First-principles data

orthorhombic Au2O3 (010) surface (Fdd2), 6.4 Å thick film; HSE06@PBE (remark: doubtful: the step to a band edge, which was taken from another method's bands, may not hold here); E_vac − E_CBM: 6.47 eV
cubic ordered CuI0.25Cl0.75 (P-43m); WC; hole conductivity effective mass (directional harmonic mean): 0.577 mₑ
trigonal Ge3N4 (P31c); HSE06@PBE; calculated largest energy gap near the Fermi level: 3.386 eV; calculated E_gap (HOMO-LUMO): 3.386 eV
BaCu2S2 (I4/mmm), (100) surface, 7.7 Å film; PBE; ionization potential (IP): 3.72 eV
monoclinic Sn2Sb2Se5 (010) surface (Cm), 5.9 Å thick film; HSEsol; calculated electronic band gap: 1.79 eV
orthorhombic BaAl4 (Immm), neutral aluminum vacancy (VAl) (5-fold site), -3% biaxial strain in the (100) plane, 25-atom supercell; PBE; electronic DOS in a window of about ±0.4 eV centered on the Fermi energy: 0.346 states/eV per atom
monoclinic WMo2ReS8 (Pm), ultrathin sheet, 1-layer-thick film; LDA; electronic DOS in a window of about ±0.2 eV centered on the Fermi energy: 0.538 states/eV per atom
PdAu (P2/m), (001) surface, 18.4 Å film; PBEsol; specific surface energy: 1.35 J/m2
monoclinic Si6Ge5C (Cm); LDA; calculated E_gap (HOMO-LUMO): 0.082 eV
triclinic In2AlP3 (P1); PBEsol; unit-cell parameter a: 4.057 Å; b-axis length: 7.029 Å; c lattice constant: 10.72 Å; density ρ: 4.100 g/cm3; avg. NN distance rNN: 2.439 Å; average distance from Al to its 4 nearest neighbors: 2.392 Å
rhombohedral ordered In0.6Al0.4As (11-20) surface (R3m), 8.4 Å thick film; PET-MAD-S 1.6 (machine-learned potential); specific surface energy: 0.62 J/m2
hexagonal InS (P63/mmc), ultrathin sheet, 2 layers thick; optB86b-vdW; ionization potential (IP): 6.27 eV